CaSc$_{2}$Pd$_{3}$ (P4/mmm); r²SCAN; interband ε2 (3 eV): 4.8; interband ε2 (5 eV): 12
AgZn$_{4}$Ga (F$\bar{4}$3m); r²SCAN; interband ε2 (3 eV): 9.7; interband ε2 (5 eV): 2.6
ScZrSnC (P6$_{3}$mc); r²SCAN; interband ε2 (0.5 eV): 38; interband ε2 (0.75 eV): 45; interband ε2 (1 eV): 30; interband ε2 (1.25 eV): 21; interband ε2 (1.5 eV): 19; interband ε2 (2 eV): 20
ordered ZnGa$_{0.5}$Al$_{1.5}$ (P6$_{3}$/mmc); r²SCAN; interband ε2 (0.5 eV): 250; interband ε2 (0.75 eV): 152; interband ε2 (1 eV): 167; interband ε2 (1.25 eV): 102; interband ε2 (1.5 eV): 62; interband ε2 (2 eV): 26
Nb4CoSi (P4/mcc); r²SCAN; interband ε2 (0.5 eV): 78; interband ε2 (0.75 eV): 55; interband ε2 (1 eV): 50; interband ε2 (1.25 eV): 38; interband ε2 (1.5 eV): 34; interband ε2 (2 eV): 32
VNi$_{2}$Al$_{5}$ (I4/mmm); r²SCAN; interband ε2 (0.5 eV): 31; interband ε2 (0.75 eV): 26; interband ε2 (1 eV): 22; interband ε2 (1.25 eV): 23; interband ε2 (1.5 eV): 23; interband ε2 (2 eV): 26
Cr$_{2}$B (C2/m); r²SCAN; interband ε2 (3 eV): 23; interband ε2 (5 eV): 11
ThCr2Si2-type BaRh2As2 (I4/mmm); r²SCAN; interband ε2 (0.5 eV): 26; interband ε2 (0.75 eV): 17; interband ε2 (1 eV): 18; interband ε2 (1.25 eV): 15; interband ε2 (1.5 eV): 13; interband ε2 (2 eV): 11
Ni$_{5}$Pt (Cmmm); r²SCAN; interband ε2 (3 eV): 11; interband ε2 (5 eV): 5.0
Rh$_{6}$AuGa$_{5}$ (Cmmm); r²SCAN; interband ε2 (0.5 eV): 30; interband ε2 (0.75 eV): 26; interband ε2 (1 eV): 23; interband ε2 (1.25 eV): 23; interband ε2 (1.5 eV): 23; interband ε2 (2 eV): 19
Nb$_{4}$SnC$_{2}$Bi (P$\bar{6}$m2); r²SCAN; interband ε2 (3 eV): 13; interband ε2 (5 eV): 13
Li15Ge4 (I-43d); r²SCAN; interband ε2 (3 eV): 11; interband ε2 (5 eV): 6.0
CaNiPt (Imma); r²SCAN; interband ε2 (3 eV): 9.1; interband ε2 (5 eV): 5.3
RuRh4Ga5 (P4/mmm); r²SCAN; interband ε2 (0.5 eV): 35; interband ε2 (0.75 eV): 23; interband ε2 (1 eV): 21; interband ε2 (1.25 eV): 21; interband ε2 (1.5 eV): 18; interband ε2 (2 eV): 16
Sc$_{2}$TiGa$_{9}$ (P4/mmm); r²SCAN; interband ε2 (3 eV): 19; interband ε2 (5 eV): 11
Mg4NiAu3 (P4/mmm); r²SCAN; interband ε2 (0.5 eV): 71; interband ε2 (0.75 eV): 53; interband ε2 (1 eV): 38; interband ε2 (1.25 eV): 26; interband ε2 (1.5 eV): 24; interband ε2 (2 eV): 17